Crystal; Symmetry; System; Method; Remark; Result
CH₃NH* → CH₃N* + H* on the Al-terminated θ-CuAl₂(001) surface; -; -; harmonic transition-state theory on optB88-vdW//rev-vdW-DF2; the same calculation in rev-vdW-DF2 missed its lab check on barriers; "log10(kf/s⁻¹) at 200 °C 3.7; log10(kf/s⁻¹) at 300 °C 5.5; log10(kf/s⁻¹) at 400 °C 6.7; log10 of the reverse rate constant in s⁻¹ at 300 °C, per site at unit coverages 1.2"
WAl₅; #182; (10-11) slab, outer planes as cut: Al/Al/Al/Al at depths of 0.0/0.3/0.6/1.0 Å, number 1 by rising energy of 3 such terminations, which differ deeper down; RPBE//rev-vdW-DF2; not checked against measurements; surface energy γ (at mid-range chemical potentials) 1.4 J/m^2
Co(cyclo[CCHCHCHCH])(CO)2 adsorbed on Co/Si-terminated CoSi2(110); -; -; r²SCAN+rVV10//rev-vdW-DF2; the same calculation in rev-vdW-DF2 missed its lab check; formation energy relative to Co(s), CH₄(g), H₂O(g) and H₂(g) 8.91 eV
C₂H₂ adsorbed on Rh(111) with an C precoverage of 4.0 nm⁻²; -; periodic surface cell of 1.01 square nanometres; rev-vdW-DF2; this method missed its lab check on clean surfaces; "Ead (negative = bound) -2.54 eV; adsorption energy difference from the bare surface (positive if weaker) 0.32 eV"
θ-Al2O3; C2/m; interstitial H, charge 0, spin 1/2, about Cs symmetry, nucleus: Al with 6 O at 1.83 to 2.01 Å, 4.29 Å from the atom with the most spin; r²SCAN on HSE06 geometries; "this charge is never the stable one; the isotropic part lacks core polarization"; "isotropic ²⁷Al HFCC 19.9 MHz; axial part b of the aluminum-27 hyperfine interaction (A∥ = A_iso + 2b) 1.47 MHz"
bare molybdenum(110); -; "trimethylindium adsorbed on a full inhibitor layer of aniline (bound by aniline → C6H6N* + ½ H2; 2.6 per nm²), less one molecule per cell,, 1.54 nm² periodic slab model"; r²SCAN+rVV10; not checked against measurements; molecular E_ads, negative for exothermic adsorption -2.16 eV
the reaction RuF3* → RuF2* + F* on Ru/Si-terminated CsCl-type RuSi(110); -; -; r²SCAN+rVV10//rev-vdW-DF2; this method puts whole depositions too far uphill; reaction energy with each species adsorbed separately -0.35 eV
bare copper(111); -; "reaction [C4H9S]* + MoCl5 → Cl* + [C4H9S]MoCl4 at a full inhibitor layer of butanethiol (bound by BuSH → C4H9S* + ½ H2; 6.1 per nm²), 1.48 nm² supercell, gas pressure 10 Pa"; transition-state theory on optB88-vdW//r²SCAN+rVV10; "not checked against measurements; a higher saddle may lie on the way; an inhibitor lifts off the surface, over an unknown barrier; from a constrained structure, not a true saddle; includes a rearrangement of the surface; the adsorbed precursor is ionized, so this holds only at about one per cell; the separated products may be too high; the top may be a constrained point on the way into the layer; with estimated vibrations"; "log₁₀ of the net reaction rate per surface site (s⁻¹) at 250 °C, side reactions ignored -13.8; log₁₀ of the net reaction rate per surface site (s⁻¹) at 400 °C, side reactions ignored -10.9; log₁₀ of the net reaction rate per surface site (s⁻¹) at 550 °C, side reactions ignored -9.0"
SiO₂ on Si₀.₇₅Ge₀.₂₅(001) biaxially strained to the Si lattice constant; -; "Si atom (bonded to 3 O at 1.62 to 1.66 Å and 1 Si at 2.47 Å; 1.3 Å from the defect's centre; 5.6 Å into the amorphous SiO2 from the interface) at an O vacancy (charge 0; 5.6 Å into the amorphous SiO2 from the interface) in a stack"; HSE06; "one small model of the interface; the alloy is an ordered stand-in"; q_IAO(Si) in the ground state 1.42 e
gaseous RuO3; -; name: ruthenium trioxide; ωB97M-V//ωB97X-D3(BJ); "not checked against measurements; unsure, as CCSD(T) disagrees; the double hybrid and the other functionals disagree"; vertical detachment energy (VDE) of the anion 3.37 eV
amorphous form of InGaZnO₄; -; "O atom (bonded to 1 In, 1 Ga and 1 Zn; to 1 In, 1 Ga and 2 Zn without the defect; 3.28 Å from the defect) at an O vacancy (charge +2; the missing O was bonded to 1 In, 1 Ga and 2 Zn; nearest metals Ga at 2.0 Å, Zn at 2.1 Å, Zn at 2.2 Å, In at 2.4 Å and Ga at 3.5 Å)"; r2SCAN; "not checked against measurements; a learned potential made the glass; without the cell's charged background, about 0.2 eV higher per unit of positive charge; with the core hole its sign may differ"; "O 1s binding energy shift without final-state effects, relative to the O average in the defect-free film -0.04 eV; initial-state contribution to the O 1s binding energy shift, referenced to the same atom with no defect present 0.04 eV"
S substituting for Ni at the metastable form of the coincidence interface of NiAl(110) with N-terminated wurtzite AlN(000-1); -; solute on the most compressed Ni site, one per 0.93 nm², 8:11 cell match, 12.4° rotation, AlN strain 3.7% and -2.7%; r2SCAN; "not checked against measurements; an idealized interface, with no sites tried inside the AlN; the clean interface may be only metastable; a lower, rearranged form isn't counted; the solute relaxes over 1 Å off that site"; energy of the segregated solute minus that of the solute on a substitutional site in bulk NiAl -2.02 eV
wurtzite Ga₀.₇₅Sc₀.₂₅N:O with 6.25% anion-site substitution and 2.08% of cation sites vacant for charge compensation; -; fully relaxed, single Ga₃₅Sc₁₂N₄₅O₃ SQS, single domain; r2SCAN; not checked against measurements; "e33 1.44 C/m²; e31 -0.56 C/m²; e15 -0.26 C/m²; e31,eff of a substrate-clamped thin film -1.20 C/m²"
*SiH₂I₂ → *SiHI₂ + *H on NbSi₂(10-12) (Si-terminated); -; -; harmonic transition-state theory on RPBE//rev-vdW-DF2; "an adsorbate has partly split; it probably has a faster way to split; no saddle, as the path falls straight to the products; further bonds break past the saddle"; "log10(kf/s⁻¹) at 200 °C 11.5; log10(kf/s⁻¹) at 300 °C 11.8; log10(kf/s⁻¹) at 400 °C 12.0"
the gas-phase dissociative electron attachment e⁻ + RuClBr2 → RuBr2⁻ + Cl; -; -; B2GP-PLYP-D3(BJ)//ωB97X-D3(BJ); not checked against measurements; minimum energy thermochemically required for the reaction at 0 K -0.23 eV
amorphous WO₃ with 4.1 OH/nm² (model of the native oxide on W); -; "tetrakis(dimethylamido)hafnium adsorbed on a full inhibitor layer of trimethoxy(propyl)silane (bound by Si(nPr)(OMe)3 + H* → SiC5H13O2* + CH4O; 2.0 per nm²), 1.46 nm² supercell, gas pressure 10 Pa"; transition-state theory on rev-vdW-DF2//r²SCAN+rVV10; "not checked against measurements; its electronic state is in doubt; may be too low, as electrons probably enter the slab's coarsely sampled conduction band; one patch of a glass that a learned potential made; the adsorbed precursor has a lower state, perhaps behind a barrier; with estimated vibrations"; log10 of the equilibrium fractional coverage by the intact molecule at 250 °C, ignoring reactions -17.7